We ran rev-vdW-DF2 on C2H4 adsorbed on bare Mo(110) (coverage 0.89 per nm², intact) (remark: at best metastable, as a reacted form is lower in r2SCAN+rVV10) and found that its shortest bond from adsorbate C to surface Mo is 2.19 angstrom.